{"formula": "orthorhombic SiC", "sg": "Cmmm", "experiment": "SiC (phase not stated): band gap = 3.3 eV", "xc": "PBEsol+D3(BJ)", "theoretical energy band gap [eV]": 0.00}
{"formula": "tetragonal Pb2SnSiAs4", "sg": "I-4", "xc": "HISS", "theoretical energy band gap [eV]": 0.36}
{"formula": "orthorhombic K3Ta2NbO9", "sg": "Cmmm", "xc": "r2SCANh", "theoretical energy band gap [eV]": 3.13}
{"formula": "orthorhombic Cd2Mg3S3Se2", "sg": "Imm2", "xc": "HSE", "theoretical energy band gap [eV]": 2.80}
{"formula": "Rb2K2Ag2AsP", "sg": "Pm", "xc": "DD-RSH-CAM", "theoretical energy band gap [eV]": 2.14}
{"formula": "tetragonal BaMgGa", "sg": "P4/nmm", "xc": "HSE", "theoretical energy band gap [eV]": 0.00}
{"formula": "monoclinic RbCsPb2As2", "sg": "C2/m", "xc": "DFT-LDA", "theoretical energy band gap [eV]": 0.00}
{"formula": "spinel MgTi2O4", "case": "+3% biaxial strain in the (110) plane, other dimensions held", "xc": "GFN1-xTB (tight binding)", "theoretical energy band gap [eV]": 0.00}
{"formula": "tetragonal BaZnGa2Al", "sg": "I-4m2", "case": "+1% uniaxial strain along [001]", "xc": "HSE03+SOC", "theoretical energy band gap [eV]": 0.00}
{"formula": "orthorhombic Cu2SnSTe2", "sg": "Cmc21", "xc": "vdW-DF-cx", "theoretical energy band gap [eV]": 0.00}
{"formula": "CaYPd6Au4", "sg": "Immm", "xc": "GGA-PBEsol", "theoretical energy band gap [eV]": 0.00}
{"formula": "V3CuAg", "sg": "Cmcm", "xc": "N12", "theoretical energy band gap [eV]": 0.00}
{"formula": "tetragonal HfGeAs", "sg": "P4/nmm", "xc": "HISS+SOC", "theoretical energy band gap [eV]": 0.00}
{"formula": "K2PbSe2O8", "sg": "R-3m", "xc": "HSE", "theoretical energy band gap [eV]": 5.30}
{"formula": "trigonal CaPd2AgZn2", "sg": "P-3m1", "xc": "HSE", "theoretical energy band gap [eV]": 0.00}
{"formula": "PdTl2Br6", "sg": "Fm-3m", "xc": "LDA (VWN)", "theoretical energy band gap [eV]": 0.28}